Calculations on the rupture of the Si–N linkage upon HF2⁻ attack on Si(OH)3–NH2 (a molecular model of silicon nitride) in aqueous media (3 further explicit waters, etchant at 1 mol/L, associative path) with ωB97M-V/C-PCM//B3LYP-D4 (remark: this method missed its lab check) yield a reactant-complex free energy at 25 °C, referenced to the free reactants of 12.1 kJ/mol, a free energy of the Si–F bond-forming transition state TS1 relative to the isolated reactants at 25 °C of 37.9 kJ/mol, a G_rel of the intermediate (adduct, 25 °C, separated reactants as reference) of -26.2 kJ/mol, a Gibbs free energy of TS2 (Si–N bond cleavage) relative to the separated reactants at 25 °C of -17.2 kJ/mol and a relative free energy of the product complex (PC) at 25 °C, with the sum of the isolated reactants set to zero of -45.1 kJ/mol.
With transition-state theory on optB88-vdW//r2SCAN+rVV10, we obtain for the reaction Mo(C6H6)2 → Mo(C6H6)* + C6H6 at a full inhibitor layer of aniline (bound by aniline + OH* → C6H6N* + H2O; 4.5 per nm²) on amorphous Al2O3 with 7.2 OH/nm² (1.11 nm² cell, gas at 10 Pa) (remark: not checked against measurements; a structure isn't fully relaxed; a surface atom is drawn up, over an unknown barrier; from a constrained structure, not a true saddle; one patch of a glass that a learned potential made; the slab has a lower form; with estimated vibrations) a log10(k/s⁻¹) from the adsorbed state at 250 °C of -78.3.
Calculations on O atom elimination from BOBr upon gas-phase electron capture to leave the BBr⁻ anion with PBE0-D3(BJ)//ωB97X-D3(BJ) (remark: not checked against measurements) yield a thermochemical reaction threshold ΔE(0 K) of 7.96 eV.
With HSE06-D3(BJ)//r2SCAN+rVV10, we obtain for the reaction Te (adatom) + As (top layer) → Te (top layer) + As (adatom) (an adatom's exchange into the top layer) on unpassivated clean AlAs(110) surface (1.36 nm² cell) (remark: not checked against measurements; a spin crossing wasn't calculated; its electronic state is in doubt) an activation energy of 1.15 eV and a reverse reaction barrier of 1.16 eV.
Calculations on the second transition state in the aqueous cleavage of the Nb-N bond of NbO(OH)2-NHNbO(OH)2 (a cluster model of the oxidised surface of a nitride of Nb) by F⁻ (3 further explicit waters, etchant at 1 mol/L, a path on which the metal first binds the new group; at this point: Nb-N breaks) with B3LYP-D4/C-PCM (remark: the vibrations don't confirm a saddle) yield a distance between the central Nb and the leaving N of 3.730 Å.
With B3LYP-D4/C-PCM, we obtain for the first intermediate along the Si–N bond-breaking pathway for SiF3-NHSi(OH)3 (SiN_x cluster model) + HF in water (3 further explicit waters, etchant at 1 mol/L, associative path; at this point: adduct) a distance between the central Si and the leaving N of 1.720 Å.
With HSE06, we obtain for the Ru interstitial in wurtzite BeO (remark: a lower state may be missing; a charge may not be stable; a further charge may be stable; the carriers may be the host's own; this method missed its lab check) a most positive stable charge of 4 e.
With PBEsol ΔSCF on r2SCAN+rVV10 geometries, we obtain for an I atom (bonded to Si, and to Mo of the surface) of intact adsorbed SiH2I2 on Mo(110) with one threefold-site O atom per two top-layer Mo atoms (2×1 periodicity) (coverage 0.89 per nm²) (remark: its lab check passed, but had no case like this; at best metastable, as a reacted form is lower) a binding energy of the I 3d5/2 photoemission line (zero at the Fermi level, calibrated using one measured line) of 620.49 eV.
Calculations on the reaction [C6H5S]* + Hf(NMe2)4 → NMe2* + [C6H5S]Hf(NMe2)3 (Hf(NMe2)4 = tetrakis(dimethylamido)hafnium) at a full inhibitor layer of benzenethiol (bound by PhSH → C6H5S* + ½ H2; 5.4 per nm²) on Cu (111), bare (1.48 nm² cell, gas at 10 Pa) with transition-state theory on rev-vdW-DF2//r2SCAN+rVV10 (remark: not checked against measurements; a lower path may exist; an inhibitor lifts off the surface, over an unknown barrier; from a constrained structure, not a true saddle; with estimated vibrations) yield an Arrhenius activation energy Ea with the adsorbed state as initial state, T = 250 °C of 10.80 eV, a log10(k/s⁻¹) from the adsorbed state at 250 °C of -94.1 and a base-10 logarithm of the reactive sticking coefficient, 250 °C of -108.5.
Calculations on Ti-substituted hexagonal MoSi2(10-11) (one Mo site, 1.7 Å below the Si-terminated surface) with r2SCAN+rVV10 on rescaled rev-vdW-DF2 geometries (remark: the same calculation in rev-vdW-DF2 missed its lab check on pure metals) yield a substitutional energy of Ti at the Mo site (μ_Ti and μ_Mo from the pure solids) of -0.51 eV and a seg. energy (ref. like site at depth 4.6 Å, negative favors this site) of -0.24 eV.
With r2SCAN+rVV10, we obtain for dysprosium-doped HfO2 in the polar Pca2_1 phase, Dy on 12.5% of cation sites with compensating V_O on 3.12% of O sites (stress-free, one quasi-random Hf28Dy4O62 cell) an average AIM (Bader) charge of Dy of 2.20 e, an average AIM (Bader) charge of Hf of 2.72 e and an average AIM (Bader) charge of O of -1.37 e.
Calculations on an O atom (bonded to 1 Ga and 2 Zn; 2.66 Å from the defect) at an O vacancy holding one H (charge +1; as H on metal; the missing O was bonded to 1 In and 3 Zn; nearest metals Zn at 1.9 Å, In at 1.9 Å, Zn at 2.0 Å, Zn at 3.1 Å and Zn at 3.2 Å) in underdense amorphous InGaZnO4 of density 4.75 g/cm³ with LAK on r2SCAN geometries (remark: such values missed their lab check; a learned potential made the glass) yield a nuclear quadrupole coupling constant C_Q of ¹⁷O of 4.90 MHz.